Relaxed structures from a DFT study of an ordered alloy with Os on 1 of 16 W sites in W (Im-3m); neutral W15Os cell of symmetry Pm-3m, in tension along [100]

They can include metastable forms, forms that only their symmetry keeps from distorting, and reference structures, such as a clean host or a free molecule. Many lattices were held, and may come from another functional.

The crystal with its guest (W15Os), relaxed in r2SCAN with the lattice free:
{"group": "Pm-3m", "cell": {"a": 6.319}, "sites": [["Os", "1a", 0, 0, 0], ["W", "1b", 0.5, 0.5, 0.5], ["W", "3c", 0, 0.5, 0.5], ["W", "3d", 0, 0, 0.5], ["W", "8g", 0.2506, 0.2506, 0.2506]]}

The crystal with its guest (W15Os), relaxed in r2SCAN with its tensile strain held at 1% and its other strains free:
{"group": "P4/mmm", "cell": {"a": 6.301, "c": 6.383}, "sites": [["Os", "1a", 0, 0, 0], ["W", "1b", 0, 0, 0.5], ["W", "1c", 0.5, 0.5, 0], ["W", "1d", 0.5, 0.5, 0.5], ["W", "2e", 0, 0.5, 0.5], ["W", "2f", 0, 0.5, 0], ["W", "8r", 0.2506, 0.2506, 0.2507]]}

The crystal with its guest (W15Os), relaxed in r2SCAN with its tensile strain held at 2.5% and its other strains free:
{"group": "P4/mmm", "cell": {"a": 6.275, "c": 6.477}, "sites": [["Os", "1a", 0, 0, 0], ["W", "1b", 0, 0, 0.5], ["W", "1c", 0.5, 0.5, 0], ["W", "1d", 0.5, 0.5, 0.5], ["W", "2e", 0, 0.5, 0.5], ["W", "2f", 0, 0.5, 0], ["W", "8r", 0.2506, 0.2506, 0.2508]]}

The crystal with its guest (W15Os), relaxed in r2SCAN with its tensile strain held at 5% and its other strains free:
{"group": "P4/mmm", "cell": {"a": 6.231, "c": 6.635}, "sites": [["Os", "1a", 0, 0, 0], ["W", "1b", 0, 0, 0.5], ["W", "1c", 0.5, 0.5, 0], ["W", "1d", 0.5, 0.5, 0.5], ["W", "2e", 0, 0.5, 0.5], ["W", "2f", 0, 0.5, 0], ["W", "8r", 0.2505, 0.2505, 0.251]]}

The crystal with its guest (W15Os), relaxed in r2SCAN with its tensile strain held at 7.5% and its other strains free:
{"group": "P4/mmm", "cell": {"a": 6.186, "c": 6.793}, "sites": [["Os", "1a", 0, 0, 0], ["W", "1b", 0, 0, 0.5], ["W", "1c", 0.5, 0.5, 0], ["W", "1d", 0.5, 0.5, 0.5], ["W", "2e", 0, 0.5, 0.5], ["W", "2f", 0, 0.5, 0], ["W", "8r", 0.2504, 0.2504, 0.2513]]}

The crystal with its guest (W15Os), relaxed in r2SCAN with its tensile strain held at 10% and its other strains free:
{"group": "P4/mmm", "cell": {"a": 6.137, "c": 6.951}, "sites": [["Os", "1a", 0, 0, 0], ["W", "1b", 0, 0, 0.5], ["W", "1c", 0.5, 0.5, 0], ["W", "1d", 0.5, 0.5, 0.5], ["W", "2e", 0, 0.5, 0.5], ["W", "2f", 0, 0.5, 0], ["W", "8r", 0.2502, 0.2502, 0.2519]]}

The crystal with its guest (W15Os), relaxed in r2SCAN with its tensile strain held at 15% and its other strains free:
{"group": "P4/mmm", "cell": {"a": 6.023, "c": 7.267}, "sites": [["Os", "1a", 0, 0, 0], ["W", "1b", 0, 0, 0.5], ["W", "1c", 0.5, 0.5, 0], ["W", "1d", 0.5, 0.5, 0.5], ["W", "2e", 0, 0.5, 0.5], ["W", "2f", 0, 0.5, 0], ["W", "8r", 0.2495, 0.2495, 0.2511]]}

The crystal with its guest (W15Os), relaxed in r2SCAN with its tensile strain held at 12.5% and its other strains free:
{"group": "P4/mmm", "cell": {"a": 6.083, "c": 7.109}, "sites": [["Os", "1a", 0, 0, 0], ["W", "1b", 0, 0, 0.5], ["W", "1c", 0.5, 0.5, 0], ["W", "1d", 0.5, 0.5, 0.5], ["W", "2e", 0, 0.5, 0.5], ["W", "2f", 0, 0.5, 0], ["W", "8r", 0.2498, 0.2498, 0.2522]]}

The crystal with its guest (W15Os), relaxed in PBEsol with the lattice free:
{"group": "Pm-3m", "cell": {"a": 6.294}, "sites": [["Os", "1a", 0, 0, 0], ["W", "1b", 0.5, 0.5, 0.5], ["W", "3c", 0, 0.5, 0.5], ["W", "3d", 0, 0, 0.5], ["W", "8g", 0.2509, 0.2509, 0.2509]]}

The crystal with its guest (W15Os), relaxed in PBEsol with its tensile strain held at 1% and its other strains free:
{"group": "P4/mmm", "cell": {"a": 6.275, "c": 6.357}, "sites": [["Os", "1a", 0, 0, 0], ["W", "1b", 0, 0, 0.5], ["W", "1c", 0.5, 0.5, 0], ["W", "1d", 0.5, 0.5, 0.5], ["W", "2e", 0, 0.5, 0.5], ["W", "2f", 0, 0.5, 0], ["W", "8r", 0.2508, 0.2508, 0.2509]]}

The crystal with its guest (W15Os), relaxed in PBEsol with its tensile strain held at 2.5% and its other strains free:
{"group": "P4/mmm", "cell": {"a": 6.248, "c": 6.451}, "sites": [["Os", "1a", 0, 0, 0], ["W", "1b", 0, 0, 0.5], ["W", "1c", 0.5, 0.5, 0], ["W", "1d", 0.5, 0.5, 0.5], ["W", "2e", 0, 0.5, 0.5], ["W", "2f", 0, 0.5, 0], ["W", "8r", 0.2508, 0.2508, 0.251]]}

The crystal with its guest (W15Os), relaxed in PBEsol with its tensile strain held at 5% and its other strains free:
{"group": "P4/mmm", "cell": {"a": 6.202, "c": 6.609}, "sites": [["Os", "1a", 0, 0, 0], ["W", "1b", 0, 0, 0.5], ["W", "1c", 0.5, 0.5, 0], ["W", "1d", 0.5, 0.5, 0.5], ["W", "2e", 0, 0.5, 0.5], ["W", "2f", 0, 0.5, 0], ["W", "8r", 0.2507, 0.2507, 0.2513]]}

The crystal with its guest (W15Os), relaxed in PBEsol with its tensile strain held at 7.5% and its other strains free:
{"group": "P4/mmm", "cell": {"a": 6.156, "c": 6.766}, "sites": [["Os", "1a", 0, 0, 0], ["W", "1b", 0, 0, 0.5], ["W", "1c", 0.5, 0.5, 0], ["W", "1d", 0.5, 0.5, 0.5], ["W", "2e", 0, 0.5, 0.5], ["W", "2f", 0, 0.5, 0], ["W", "8r", 0.2506, 0.2506, 0.2516]]}

The crystal with its guest (W15Os), relaxed in PBEsol with its tensile strain held at 10% and its other strains free:
{"group": "P4/mmm", "cell": {"a": 6.106, "c": 6.923}, "sites": [["Os", "1a", 0, 0, 0], ["W", "1b", 0, 0, 0.5], ["W", "1c", 0.5, 0.5, 0], ["W", "1d", 0.5, 0.5, 0.5], ["W", "2e", 0, 0.5, 0.5], ["W", "2f", 0, 0.5, 0], ["W", "8r", 0.2502, 0.2502, 0.2521]]}

The crystal with its guest (W15Os), relaxed in PBEsol with its tensile strain held at 15% and its other strains free:
{"group": "P4/mmm", "cell": {"a": 5.983, "c": 7.238}, "sites": [["Os", "1a", 0, 0, 0], ["W", "1b", 0, 0, 0.5], ["W", "1c", 0.5, 0.5, 0], ["W", "1d", 0.5, 0.5, 0.5], ["W", "2e", 0, 0.5, 0.5], ["W", "2f", 0, 0.5, 0], ["W", "8r", 0.2496, 0.2496, 0.2497]]}

The crystal with its guest (W15Os), relaxed in PBEsol with its tensile strain held at 13.75% and its other strains free:
{"group": "P4/mmm", "cell": {"a": 6.016, "c": 7.16}, "sites": [["Os", "1a", 0, 0, 0], ["W", "1b", 0, 0, 0.5], ["W", "1c", 0.5, 0.5, 0], ["W", "1d", 0.5, 0.5, 0.5], ["W", "2e", 0, 0.5, 0.5], ["W", "2f", 0, 0.5, 0], ["W", "8r", 0.2497, 0.2497, 0.251]]}

The crystal with its guest (W15Os), relaxed in PBEsol with its tensile strain held at 12.5% and its other strains free:
{"group": "P4/mmm", "cell": {"a": 6.048, "c": 7.081}, "sites": [["Os", "1a", 0, 0, 0], ["W", "1b", 0, 0, 0.5], ["W", "1c", 0.5, 0.5, 0], ["W", "1d", 0.5, 0.5, 0.5], ["W", "2e", 0, 0.5, 0.5], ["W", "2f", 0, 0.5, 0], ["W", "8r", 0.2498, 0.2498, 0.2518]]}

The crystal with its guest (W15Os), relaxed in PBEsol with its tensile strain held at 11.73% and its other strains free:
{"group": "P4/mmm", "cell": {"a": 6.066, "c": 7.032}, "sites": [["Os", "1a", 0, 0, 0], ["W", "1b", 0, 0, 0.5], ["W", "1c", 0.5, 0.5, 0], ["W", "1d", 0.5, 0.5, 0.5], ["W", "2e", 0, 0.5, 0.5], ["W", "2f", 0, 0.5, 0], ["W", "8r", 0.2499, 0.2499, 0.2521]]}

The crystal with its guest (W15Os), relaxed in RPBE with the lattice free:
{"group": "Pm-3m", "cell": {"a": 6.378}, "sites": [["Os", "1a", 0, 0, 0], ["W", "1b", 0.5, 0.5, 0.5], ["W", "3c", 0, 0.5, 0.5], ["W", "3d", 0, 0, 0.5], ["W", "8g", 0.2508, 0.2508, 0.2508]]}

The crystal with its guest (W15Os), relaxed in RPBE with its tensile strain held at 1% and its other strains free:
{"group": "P4/mmm", "cell": {"a": 6.359, "c": 6.442}, "sites": [["Os", "1a", 0, 0, 0], ["W", "1b", 0, 0, 0.5], ["W", "1c", 0.5, 0.5, 0], ["W", "1d", 0.5, 0.5, 0.5], ["W", "2e", 0, 0.5, 0.5], ["W", "2f", 0, 0.5, 0], ["W", "8r", 0.2507, 0.2507, 0.2508]]}

The crystal with its guest (W15Os), relaxed in RPBE with its tensile strain held at 2.5% and its other strains free:
{"group": "P4/mmm", "cell": {"a": 6.331, "c": 6.537}, "sites": [["Os", "1a", 0, 0, 0], ["W", "1b", 0, 0, 0.5], ["W", "1c", 0.5, 0.5, 0], ["W", "1d", 0.5, 0.5, 0.5], ["W", "2e", 0, 0.5, 0.5], ["W", "2f", 0, 0.5, 0], ["W", "8r", 0.2507, 0.2507, 0.251]]}

The crystal with its guest (W15Os), relaxed in RPBE with its tensile strain held at 5% and its other strains free:
{"group": "P4/mmm", "cell": {"a": 6.286, "c": 6.697}, "sites": [["Os", "1a", 0, 0, 0], ["W", "1b", 0, 0, 0.5], ["W", "1c", 0.5, 0.5, 0], ["W", "1d", 0.5, 0.5, 0.5], ["W", "2e", 0, 0.5, 0.5], ["W", "2f", 0, 0.5, 0], ["W", "8r", 0.2506, 0.2506, 0.2512]]}

The crystal with its guest (W15Os), relaxed in RPBE with its tensile strain held at 7.5% and its other strains free:
{"group": "P4/mmm", "cell": {"a": 6.238, "c": 6.856}, "sites": [["Os", "1a", 0, 0, 0], ["W", "1b", 0, 0, 0.5], ["W", "1c", 0.5, 0.5, 0], ["W", "1d", 0.5, 0.5, 0.5], ["W", "2e", 0, 0.5, 0.5], ["W", "2f", 0, 0.5, 0], ["W", "8r", 0.2505, 0.2505, 0.2516]]}

The crystal with its guest (W15Os), relaxed in RPBE with its tensile strain held at 10% and its other strains free:
{"group": "P4/mmm", "cell": {"a": 6.19, "c": 7.016}, "sites": [["Os", "1a", 0, 0, 0], ["W", "1b", 0, 0, 0.5], ["W", "1c", 0.5, 0.5, 0], ["W", "1d", 0.5, 0.5, 0.5], ["W", "2e", 0, 0.5, 0.5], ["W", "2f", 0, 0.5, 0], ["W", "8r", 0.2503, 0.2503, 0.2523]]}

The crystal with its guest (W15Os), relaxed in RPBE with its tensile strain held at 15% and its other strains free:
{"group": "P4/mmm", "cell": {"a": 6.067, "c": 7.335}, "sites": [["Os", "1a", 0, 0, 0], ["W", "1b", 0, 0, 0.5], ["W", "1c", 0.5, 0.5, 0], ["W", "1d", 0.5, 0.5, 0.5], ["W", "2e", 0, 0.5, 0.5], ["W", "2f", 0, 0.5, 0], ["W", "8r", 0.2495, 0.2495, 0.2502]]}

The crystal with its guest (W15Os), relaxed in RPBE with its tensile strain held at 13.75% and its other strains free:
{"group": "P4/mmm", "cell": {"a": 6.1, "c": 7.255}, "sites": [["Os", "1a", 0, 0, 0], ["W", "1b", 0, 0, 0.5], ["W", "1c", 0.5, 0.5, 0], ["W", "1d", 0.5, 0.5, 0.5], ["W", "2e", 0, 0.5, 0.5], ["W", "2f", 0, 0.5, 0], ["W", "8r", 0.2495, 0.2495, 0.2519]]}

The crystal with its guest (W15Os), relaxed in RPBE with its tensile strain held at 12.5% and its other strains free:
{"group": "P4/mmm", "cell": {"a": 6.131, "c": 7.175}, "sites": [["Os", "1a", 0, 0, 0], ["W", "1b", 0, 0, 0.5], ["W", "1c", 0.5, 0.5, 0], ["W", "1d", 0.5, 0.5, 0.5], ["W", "2e", 0, 0.5, 0.5], ["W", "2f", 0, 0.5, 0], ["W", "8r", 0.2498, 0.2498, 0.2521]]}
